Calculated properties

| compound | space group | case | method | result |
|---|---|---|---|---|
| Cs2HgTe | Fm-3m | - | r2SCAN+rVV10 | density 5.68 g/cm³; energy above competing phases 12 meV/atom; cohesive energy 2.14 eV/atom |
| orthorhombic magnesium tin antimonide MgSn2Sb2 | Cmc21, orthorhombic | - | r2SCAN+rVV10 | elongation of the equilibrium shape 1.09; flatness of the equilibrium shape 1.227; share of the equilibrium shape on its main form of face 18 %; mean surface energy of the equilibrium shape 0.43 J/m²; formation energy of a 5 nm particle 0.066 eV per atom; sphericity of the equilibrium shape 0.95 |
| tetragonal bismuth indium telluride BiIn3Te2 | I4/mmm, tetragonal | F interstitial (F_i) | r2SCAN | binding energy of one added F atom 2.51 eV; volume that one added F atom takes up 20.3 Å³; change of the cell's net moment with one F atom added 0.00 μB |
| B1 YN | - | - | r2SCAN+rVV10 | bulk modulus 173 GPa |